{"compound": "gaseous MoO2Cl2(thf)", "system": "name: dichlorodioxo(tetrahydrofuran)molybdenum", "method": "ωB97X-D3(BJ)", "Hirshfeld charge of the molybdenum atom [e]": 0.85, "q_Hirshfeld of each terminal O on the central Mo [e]": -0.31, "Hirshfeld charge per Cl atom [e]": -0.20, "q_Hirshfeld(thf) [e]": 0.16}